{"formula": "monoclinic HfSi4Ti2W", "sg": "Pm", "case": "on the lattice of HfZrTi2Si4", "xc": "HSE06 hybrid DFT", "calculated energy gap [eV]": 0.00}
{"formula": "rhombohedral GeN3Sr3", "sg": "R-3", "xc": "PET-MAD-S 1.6 (machine-learned potential)", "formation energy per atom [eV/atom]": -0.84}